1. FeB-type manganese monoboride: r2SCAN, from the Fermi surface average plasma frequency 2.72 eV
2. LiScSeS (P3m1): HSE06 calculated electronic band gap 2.62 eV
3. TbNi6Si4 (P-6m2, hexagonal): r²SCAN incompressibility 187 GPa
4. BaSiO3 (R-3m): r2SCAN+U ΔSCF, scaled to measurement predicted lowest Ce³⁺ 4f → 5d excitation energy 4.51 eV
5. CoIn24Si11S36 (P1): r2SCAN+rVV10 (remark: the magnetic order is undecided) maximum local moment m_max 2.30 μB, magnetic polarization J 0.02 T, ferromagnetic stabilization energy relative to the lowest competing magnetic order -1 meV per magnetic atom
6. SrCu2Al9 (I41/amd): r²SCAN √⟨v_F²⟩ 5.84 10⁵ m/s, plasma frequency for light polarized along a 3.75 eV, ωp,b 3.75 eV, ħω_p,c 5.51 eV
7. HfCuGe (I4/mmm), (112) surface: r²SCAN adsorption energy E_ads of H at the r2SCAN level -0.404 eV
8. NaSr4B3N6 (Im-3m, cubic): an estimate of Ce³⁺'s light (r2SCAN+U ΔSCF and a learned potential's force constants, scaled to measurement) estimated Eem (Ce³⁺, 5d→4f) 2.51 eV
9. C15 LaIr2(311) surface: r²SCAN workfunction 3.29 eV
10. TiV2O4 (Fd-3m, cubic): r2SCAN+U+rVV10 magnetic moment 0.00 μB/atom
11. NiSn(21-30) surface (P63/mmc, hexagonal), without spin polarization: r²SCAN surface energy σ 1.35 J/m^2
12. double perovskite Ba2NiMoO6: r²SCAN incompressibility 144 GPa
13. MgNiIn (Fddd, orthorhombic): PBEsol V/N 16.9 Å3/atom
14. PbNb12Se16 (P-1, triclinic): r2SCAN+rVV10 incompressibility 90 GPa
15. SrRh2B2(111) surface (Fddd, orthorhombic), slab: large: r²SCAN adsorption energy E_ads of C at the r2SCAN level 2.50 eV, adsorption energy E_ads of O at the r2SCAN level -2.13 eV, r2SCAN-calculated ΔΔE_ads(C − O) 4.633 eV
16. ZrSi2O6 (C2/c, monoclinic), O_i defect: r2SCAN, against HSE06's band edges EC − ED 5.26 eV, EA − EV 3.25 eV, deepest defect level measured from the nearest band edge 3.25 eV